non-crystalline Ga-Zn oxide of metal composition Ga:Zn = 5:1, O atom (bonded to 3 Ga; 2.94 Å from the defect) at an O vacancy holding two H (charge 0; as two H on metals; the missing O was bonded to 3 Ga; nearest metals Ga at 1.7 Å, Ga at 1.9 Å, Ga at 2.3 Å, Ga at 3.3 Å and Ga at 3.4 Å) / DFT (r2SCAN) (remark: not checked against measurements; a learned potential made the glass; with the core hole its sign may differ) / initial-state contribution to the O 1s binding energy shift from the average over O atoms in the defect-free film: -0.13 eV / initial-state O 1s core-level binding energy shift relative to the same atom in the defect-free structure: -0.03 eV
non-crystalline In-Ga oxide of metal composition In:Ga = 1:5, O atom (bonded to 3 Ga; 3.16 Å from the defect) at an O vacancy holding one H (charge -1; as H on metal; the missing O was bonded to 1 In and 2 Ga; nearest metals Ga at 1.4 Å, Ga at 1.6 Å, In at 2.4 Å, Ga at 2.9 Å and Ga at 3.4 Å) / DFT (r2SCAN) (remark: not checked against measurements; a learned potential made the glass; metals trap two of the electrons, and in HSE06 such forms are almost never as stable as charge +1; without the cell's charged background, about 0.2 eV higher per unit of positive charge; with the core hole its sign may differ) / initial-state contribution to the O 1s binding energy shift from the average over O atoms in the defect-free film: -0.32 eV / initial-state O 1s core-level binding energy shift relative to the same atom in the defect-free structure: -0.29 eV
non-crystalline Ga-Zn oxide of metal composition Ga:Zn = 1:1, O atom (bonded to 2 Ga and 1 Zn; 2.80 Å from the defect) at an O vacancy holding one H (charge -1; as H on metal; the missing O was bonded to 2 Ga and 1 Zn; nearest metals Ga at 1.9 Å, Zn at 2.1 Å, Ga at 2.6 Å, Zn at 3.0 Å and Zn at 3.1 Å) / DFT (r2SCAN) (remark: not checked against measurements; a learned potential made the glass; metals trap two of the electrons; without the cell's charged background, about 0.2 eV higher per unit of positive charge; with the core hole its sign may differ) / initial-state contribution to the O 1s binding energy shift from the average over O atoms in the defect-free film: -0.19 eV / initial-state O 1s core-level binding energy shift relative to the same atom in the defect-free structure: -0.06 eV
amorphous Ga₂O₃, O atom (bonded to 3 Ga; 3.11 Å from the defect) at interstitial H (charge -1; as H on metal; nearest metals Ga at 1.5 Å, Ga at 2.4 Å, Ga at 3.1 Å, Ga at 3.2 Å and Ga at 3.3 Å) / DFT (r2SCAN) (remark: not checked against measurements; a learned potential made the glass; usually not the lowest form at this charge; without the cell's charged background, about 0.2 eV higher per unit of positive charge; with the core hole its sign may differ) / initial-state contribution to the O 1s binding energy shift from the average over O atoms in the defect-free film: 0.07 eV / initial-state O 1s core-level binding energy shift relative to the same atom in the defect-free structure: -0.07 eV
amorphous In-Ga-Zn-O (In:Ga:Zn = 1:4:1), O atom (neighbours Ga at 1.87 Å (which has 3 O), Zn at 2.08 Å (4 O), In at 2.17 Å (5 O), Ga at 2.29 Å (5 O); 2.87 Å from the defect) at an O vacancy holding two H (charge 0; as two H on metals; the missing O was bonded to 3 Ga; nearest metals Ga at 2.1 Å, Ga at 2.3 Å, Ga at 2.9 Å, Zn at 3.0 Å and Ga at 3.2 Å) / DFT (r2SCAN) (remark: not checked against measurements; a learned potential made the glass; includes a lasting rearrangement of the glass; with the core hole its sign may differ) / initial-state contribution to the O 1s binding energy shift from the average over O atoms in the defect-free film: 0.21 eV / initial-state O 1s core-level binding energy shift relative to the same atom in the defect-free structure: 0.41 eV
amorphous In-Ga-Zn oxide (In:Ga:Zn = 3:2:1), O atom (bonded to 1 In, 2 Ga and 1 Zn; 2.46 Å from the defect) at an O vacancy holding one H (charge -1; as H on metal; the missing O was bonded to 2 In, 1 Ga and 1 Zn; nearest metals Ga at 1.9 Å, Zn at 2.1 Å, In at 2.2 Å, In at 2.4 Å and In at 3.6 Å) / DFT (r2SCAN) (remark: not checked against measurements; a learned potential made the glass; it may ionize in a larger cell; metals trap two of the electrons, and in HSE06 such forms are almost never as stable as charge +1; without the cell's charged background, about 0.2 eV higher per unit of positive charge; with the core hole its sign may differ) / initial-state contribution to the O 1s binding energy shift from the average over O atoms in the defect-free film: 0.38 eV / initial-state O 1s core-level binding energy shift relative to the same atom in the defect-free structure: -0.04 eV
non-crystalline In-Zn oxide of metal composition In:Zn = 1:5, O atom (bonded to 4 Zn; 2.61 Å from the defect) at an O vacancy with one H 2.3 Å away (charge -1; as H on metal; the missing O was bonded to 1 In and 4 Zn; the metals nearest to the vacant site are Zn at 1.5 Å, Zn at 1.7 Å, Zn at 2.0 Å, Zn at 2.4 Å and In at 2.4 Å) / DFT (r2SCAN) (remark: not checked against measurements; a learned potential made the glass; it may ionize in a larger cell; metals trap two of the electrons, and in HSE06 such forms are almost never as stable as charge +1; without the cell's charged background, about 0.2 eV higher per unit of positive charge; with the core hole its sign may differ) / initial-state contribution to the O 1s binding energy shift from the average over O atoms in the defect-free film: -0.36 eV / initial-state O 1s core-level binding energy shift relative to the same atom in the defect-free structure: -0.19 eV
non-crystalline Ga-Zn oxide of metal composition Ga:Zn = 1:5, O atom (bonded to 4 Zn; 2.92 Å from the defect) at interstitial H (charge -1; as a hydroxyl; nearest metals Zn at 2.3 Å, Zn at 2.4 Å, Zn at 2.6 Å, Ga at 2.6 Å and Zn at 2.6 Å) / DFT (r2SCAN) (remark: not checked against measurements; a learned potential made the glass; metals trap two of the electrons, and in HSE06 such forms are almost never as stable as charge +1; includes a lasting rearrangement of the glass; without the cell's charged background, about 0.2 eV higher per unit of positive charge; with the core hole its sign may differ) / initial-state contribution to the O 1s binding energy shift from the average over O atoms in the defect-free film: -0.15 eV / initial-state O 1s core-level binding energy shift relative to the same atom in the defect-free structure: -0.01 eV